Calculated properties

[DFT-PBEsol] rhombohedral ordered PbS0.2Se0.4Te0.4 (R3m) (remark: doubtful): orientationally averaged effective hole mass (harmonic average) = 0.112 m_e
[MACE-MPA-0 (machine-learned potential)] tetragonal Hg2Au2La (I4/mmm): heat of formation = -0.44 eV/atom
[DFT-r2SCAN] tetragonal IrCr5 (P4/mmm), P = 2 GPa (remark: doubtful): total magnetic moment per atom = 0.42 μB per atom
[DFT-r2SCAN] tetragonal Cu2SrO2 (I4_1/amd), (110) in-plane biaxial strain of +1.5%, no out-of-plane cell relaxation: calculated lowest direct band-gap energy E_dir = 2.060 eV; vs lab value: unstrained Cu2SrO2 (tetragonal, I41/amd): band gap = 3.3 eV (direct)
[DFT-PBEsol] orthorhombic ordered Sn0.6Ge0.4 (Imm2), uniaxial [001] strain of -1%: density of states N(E) averaged over approximately E_F ± 0.2 eV = 0.089 states/eV per atom, energy relative to the unstrained structure = 0.515 meV per atom, applied uniaxial stress (σ > 0 for tension) = -0.488 GPa
[MS2] SrBiFeNbO6 (R3): total magnetic moment per atom = 0.40 μB per atom
[MEAM (force field)] rhombohedral PdMo (R-3m): average volume per atom = 15.2 Å³ per atom
[SevenNet-l3i5 (machine-learned potential)] tetragonal AlSr2BaO4F (I4/mcm), under biaxial strain of -2.4% in the (110) plane: average volume per atom = 14.8 Å³ per atom
[DFT-HSE06] orthorhombic ordered Si1.5Ge0.5C (Cmc2_1): average volume per atom = 13.1 Å³ per atom
[MACE-MPA-0 (machine-learned potential)] monoclinic AlCaCl5 (C2/c) (remark: without LO-TO splitting): highest-frequency Γ mode without LO–TO splitting = 375 cm-1
[DFT-PBEsol] sphalerite-type CdSe, (110) in-plane biaxial strain of +2.4%, no out-of-plane cell relaxation: calculated lowest direct band-gap energy E_dir = 0.329 eV; vs lab value: unstrained CdSe (sphalerite, F-43m): band gap = 1.7 eV (300 K, direct)
[DFT-r2SCAN] Co2Si (P63/mmc): lattice parameter a = 3.851 Å, lattice parameter c = 4.830 Å, D_calc = 7.813 g/cc, mean nearest-neighbour distance = 2.287 Å; vs lab value: Co2Si (α (orthorhombic), Pnma): density = 7.42 g/cm³